Computed values

orthorhombic KSrBrI₂ (Cmcm), neutral potassium-on-strontium antisite defect (K_Sr), 30-atom cell, from the pure elements; r²SCAN; ΔE_f: 3.59 eV
tetragonal Fe₂PtPdNi₈ (P4/mmm), neutral missing nickel atom (V_Ni) (site 3 of 3), 48-atom cell, from the pure elements; r²SCAN; ΔE_f: 1.40 eV
rhombohedral MgHfO₃ (R3̄), neutral xenon in an interstitial position (Xeᵢ), 70-atom cell, from the pure elements; SevenNet-0 (machine-learned potential); ΔE_f: 11.07 eV
Ca5Au2Sn (Fmmm), neutral Sn vacancy, 32-atom cell, from the pure elements; SevenNet-l3i5 (machine-learned potential); ΔE_f: 2.27 eV
GeSi7 (Pmn21), neutral Ge vacancy, 32-atom cell, Si-rich; SevenNet-0 (machine-learned potential); ΔE_f: 1.70 eV
tetragonal Sn₈GeSi₇ (P4̄), neutral missing tin atom (V_Sn) (site 1 of 4), 32-atom cell, from the pure elements; PET-OMAD-S (machine-learned potential); ΔE_f: 2.99 eV
tetragonal LaCu₄AsP₂ (P4/nmm), neutral copper interstitial (Cuᵢ), 32-atom cell, from the pure elements; r²SCAN; ΔE_f: 0.95 eV
tetragonal Ni₅InTe (P4/mmm), neutral hydrogen in an interstitial position (Hᵢ), 28-atom cell, from the pure elements; PET-OMAD-S (machine-learned potential); ΔE_f: -0.20 eV
tetragonal Ti₄AgIn₃ (I4/mmm), neutral missing indium atom (V_In) (next to 4 In and 8 Ti), 32-atom cell, from the pure elements; PBEsol; ΔE_f: 2.34 eV
monoclinic TiPt₂S₃Se₃ (Cm), neutral missing sulfur atom (V_S) (site 1 of 3), 27-atom cell, from the pure elements; PET-OMat-S+D3(BJ) (machine-learned potential); ΔE_f: 1.65 eV
GaAl7P3As5 (Pm), neutral Al vacancy (site 7 of 7), 32-atom cell, from the pure elements; MACE-MPA-0+D3(BJ) (machine-learned potential); ΔE_f: 3.67 eV
FeTa2S6 (C2/m), neutral Ta vacancy, 27-atom cell, from the pure elements; LDA (remark: doubtful: it includes the strain energy of another functional's geometry); ΔE_f: 5.96 eV
rhombohedral Ti₄WAl₂C₃ (R3m), neutral missing aluminum atom (V_Al) (next to 6 Al and 6 Ti), 40-atom cell, from the pure elements; r²SCAN; ΔE_f: 3.19 eV
InGa₃Se₃S, neutral missing selenium atom (V_Se) (next to 3 Ga) in a sheet, 48-atom cell, from the pure elements; HSE06; ΔE_f: 3.17 eV
TiMo3Ga2C2 (P3m1), neutral Ga vacancy (next to 6 Ga and 6 Mo), 32-atom cell, from the pure elements; PBEsol; ΔE_f: 2.17 eV
tetragonal MgScPd₆ (P4/mmm), neutral magnesium-on-palladium antisite defect (Mg_Pd) (next to 8 Pd and 4 Sc), 32-atom cell, from the pure elements; HSE06 (remark: doubtful: it includes the strain energy of another functional's geometry); ΔE_f: -0.78 eV
Ba3MnNb2O9 (P-3m1), neutral O vacancy (next to 2 Nb), 30-atom cell, from the pure elements; vdW-DF2 (remark: doubtful: it includes the strain energy of another functional's geometry); ΔE_f: 6.37 eV
LiYB4H16 (P-42m), neutral F interstitial, 44-atom cell, from the pure elements; rMS-RPBEl (remark: doubtful: it includes the strain energy of another functional's geometry); ΔE_f: 0.14 eV
Rb3LaCl6 (R-3), neutral La-on-Rb antisite (site 2 of 2), 30-atom cell, from the pure elements; r²SCAN (remark: doubtful: it includes the strain energy of another functional's geometry); ΔE_f: 1.71 eV
C49 HfGe₂, neutral missing germanium atom (V_Ge) (8-fold site), 30-atom cell, Hf-rich; rev-vdW-DF2 (remark: doubtful: it includes the strain energy of another functional's geometry); ΔE_f: -0.03 eV
trigonal TiNbWN₃ (P3m1), neutral niobium-on-tungsten antisite defect (Nb_W), 24-atom cell, from the pure elements; BEEF-vdW; ΔE_f: -1.84 eV
tetragonal MgPt₆Sn (P4/mmm), neutral missing magnesium atom (V_Mg), 32-atom cell, from the pure elements; HSE06 (remark: doubtful: it includes the strain energy of another functional's geometry); ΔE_f: 3.99 eV
orthorhombic RbCa₂Cl₅ (Immm), neutral missing chlorine atom (V_Cl) (3-fold site), 32-atom cell, from the pure elements; SevenNet-l3i5+D3(BJ) (machine-learned potential); ΔE_f: 2.84 eV
tetragonal FrNa₂SbS₄ (I4̄2m), neutral missing antimony atom (V_Sb), 32-atom cell, from the pure elements; r2SCAN+D3(BJ); ΔE_f: 4.63 eV
monoclinic Y₂Cu₂Ga (C2/m), neutral gallium-on-yttrium antisite defect (Ga_Y), 35-atom cell, from the pure elements; PET-OMat-S (machine-learned potential); ΔE_f: 0.72 eV
tetragonal La₂Co₄Ge₃As (P4mm), neutral arsenic interstitial (Asᵢ), 30-atom cell, from the pure elements; r2SCAN+rVV10 (remark: doubtful: it includes the strain energy of another functional's geometry); ΔE_f: 2.51 eV
hexagonal Co₅Ni (P6̄2m), neutral missing cobalt atom (V_Co) (next to 10 Co and 2 Ni), 36-atom cell, Ni-rich; r²SCAN (remark: doubtful: it includes the strain energy of another functional's geometry); ΔE_f: 1.71 eV
CsH (P-6m2), neutral Li interstitial, 36-atom cell, Cs-rich; PET-OMat-S+D3(BJ) (machine-learned potential); ΔE_f: 0.05 eV
tetragonal Sr₂Rh₄Ga₃Sn (P4̄m2), neutral tin-on-gallium antisite defect (Sn_Ga) (5-fold site), 30-atom cell, from the pure elements; PET-OMAD-S (machine-learned potential); ΔE_f: 0.07 eV
hexagonal MgAu₆In (P6̄m2), neutral oxygen in an interstitial position (Oᵢ), 24-atom cell, from the pure elements; HSE06 (remark: doubtful: it includes the strain energy of another functional's geometry); ΔE_f: 0.11 eV
trigonal GaBNP (P3m1), neutral gallium interstitial (Gaᵢ), 36-atom cell, from the pure elements; HSE06 (remark: doubtful: it includes the strain energy of another functional's geometry); ΔE_f: 8.02 eV
monoclinic Ga₈Te₃Se₃S₂ (Cm), neutral missing gallium atom (V_Ga) (site 8 of 8), 32-atom cell, from the pure elements; PBEsol+D3(BJ) (remark: doubtful: it includes the strain energy of another functional's geometry); ΔE_f: 2.39 eV